When ordered Hf$_{0.25}$Ti$_{0.75}$Sb$_{0.5}$As$_{0.5}$ in P3m1 is calculated with r²SCAN, the ρλ figure of merit along the worst transport axis is 49.2 ×10⁻¹⁶ Ω m².
We ran r2SCAN+U shifted to the HSE06 gap on ZnVSi2O6 in C2/c and found that its n(589 nm) at 3° from the a axis is 1.73, its b-axis refractive index at 589 nm is 1.75 and its refractive index (589 nm, nearly ⊥ ab plane) is 1.79.